Simulation summary

CaBe2Ge2-type PrIr₂Si₂, (1 1 2) face / r2SCAN meta-GGA / surface formation energy: 1.62 J m⁻²
hexagonal lithium peroxide (P-6, no. 174) / r2SCAN meta-GGA / enthalpy of formation: -1.51 eV atom⁻¹; vs lab value: Li2O2 (P63/mmc): formation enthalpy = -634.3 kJ/mol (298.15 K)
orthorhombic Sc₅As₄Se (Immm, no. 71) / r2SCAN meta-GGA / mass per unit volume: 4.89 g/cc / signed distance to the hull of all other phases (positive above): 3 meV atom⁻¹ / atomization energy per atom: 5.10 eV atom⁻¹ / DOS at the Fermi level: 0.20 per eV per atom
cubic Ca₆Sn₂NCl (Fm-3m, no. 225) / r2SCAN meta-GGA / calculated bandgap energy: 0.32 eV
Na2SO3 (P-3) / HSE06 hybrid DFT / calculated minimum vertical gap between the valence and conduction bands: 6.65 eV
orthorhombic vanadium disilicide (F222, no. 22) / r2SCAN meta-GGA / mass per unit volume: 4.75 g/cc / signed distance to the hull of all other phases (positive above): 9 meV atom⁻¹ / atomization energy per atom: 5.12 eV atom⁻¹ / DOS at the Fermi level: 0.44 per eV per atom; vs lab value: VSi2 (P6222): density = 4.6 g/cm³ (300 K)
tetragonal Ru₄AlSi₃ (P4/mmm, no. 123), spin-orbit: if heavy / r2SCAN meta-GGA / electrical resistivity of a square nanowire 8 nm wide at 300 K (r2SCAN, with any SOC correction): 17.0 micro-ohm cm
rhombohedral Sc₂CF (R-3m, no. 166) / DFT (PBEsol) / shear elastic modulus: 67 GPa / E-modulus: 165 GPa
LaRuSn3 (Pm-3n), (211) surface / r2SCAN meta-GGA / electron work function: 3.97 eV
monoclinic TlBaLaSi₃O₉ (Cc, no. 9) / HSE06 hybrid DFT / κ_lat (a axis, 300 K, HSE06 BTE): 0.72 W m⁻¹ K⁻¹ / HSE06-BTE κ_l ∥ b at 300 K: 0.67 W m⁻¹ K⁻¹ / c-axis lattice thermal conductivity at 300 K from the Boltzmann transport equation with HSE06: 0.80 W m⁻¹ K⁻¹ / phonon mean free path at 50% cumulative lattice thermal conductivity at 300 K (BTE, HSE06): 12.4 nm / mean phonon thermal conductivity κ_ph at 300 K for isotopically pure material (Boltzmann transport, HSE06): 0.76 W m⁻¹ K⁻¹ / HSE06-BTE ratio of four-phonon to total scattering for heat-conducting modes at T = 300 K: 25.2 %
tetragonal MgZn₃Se₄ (I-42m, no. 121), (1 0 3) face / r²SCAN+rVV10 / surface formation energy: 0.70 J m⁻²
tetragonal beryllium chromate (I-4, no. 82) / r²SCAN+U / B_0: 12 GPa
orthorhombic NaBa₂Ir (Cmcm, no. 63) / optB86b-vdW / mass per unit volume: 5.85 g/cc / DOS at the Fermi level: 0.456 per eV per atom
orthorhombic Sr₃AgHBrF₃ (Pmmn, no. 59) / r2SCAN meta-GGA / net spin moment: 0.00 Bohr magnetons per atom
orthorhombic Ti₃Sn₇O₂₀ (Cmmm, no. 65) / HSE06 hybrid DFT / calculated minimum vertical gap between the valence and conduction bands: 3.70 eV
orthorhombic InGaS₂ (Pnma, no. 62), temperature: 300 / Boltzmann equation in r²SCAN+rVV10 / directionally averaged lattice thermal conductivity κ_L at 300 K from the r2SCAN phonon BTE: 6.77 W m⁻¹ K⁻¹ / κ_lat along the lowest-conductivity axis (T = 300 K, r2SCAN+rVV10): 2.82 W m⁻¹ K⁻¹ / κ_lat anisotropy (most conductive over least conductive direction) at T = 300 K in r2SCAN with a dispersion correction: 4.4 / mean phonon Γ/ω (r2SCAN+vdW, 300 K): 1.0 % / fraction of the phonon thermal conductivity carried by interband tunneling at 300 K (r2SCAN BTE): 2.00 %
orthorhombic LaSc₂Te₄ (Cmcm, no. 63) / r²SCAN+rVV10 / maximum phonon frequency ω_max at the Gamma point (no NAC): 224 cm^-1 / frequency of the lowest-lying optical mode: -27 cm^-1
cubic lutetium stannate (Fd-3m, no. 227) / r2SCAN meta-GGA / hole effective mass in the lightest direction: 1.91 m₀ / hole effective mass in the heaviest direction: 1.91 m₀ / valence-band DOS effective mass: 4.76 m₀ / separation ΔE between the top valence band and the next lower band at the hole band edge: 0.00 eV / minimum splitting between the top two valence bands near the VBM: 0.00 eV / energy separation between the VBM and the opposite-spin valence band edge: 0.00 eV
RaSr2PbTe4 (Pmmm) / r2SCAN meta-GGA / mass per unit volume: 5.85 g/cc / signed distance to the hull of all other phases (positive above): 37 meV atom⁻¹ / atomization energy per atom: 3.73 eV atom⁻¹
monoclinic SrPtH₃ (C2/c, no. 15), (0 0 1) face / r²SCAN+rVV10 / surface formation energy: 0.52 J m⁻²
monoclinic Cd₃Zn₅Br₁₆ (P2/m, no. 10) / r²SCAN+rVV10 / B_0: 24 GPa
K2ZnI4 (P21) / r²SCAN+rVV10 / mass per unit volume: 3.88 g/cc / signed distance to the hull of all other phases (positive above): -13 meV atom⁻¹ / atomization energy per atom: 2.60 eV atom⁻¹
Ti5Ga2C3 (R-3m), spin-orbit: if heavy / r2SCAN meta-GGA / electrical resistivity of a square nanowire 8 nm wide at 300 K (r2SCAN, with any SOC correction): 21.7 micro-ohm cm
monoclinic silver diphosphide (P2₁/c, no. 14) / r2SCAN meta-GGA / shear elastic modulus: 29 GPa / E-modulus: 78 GPa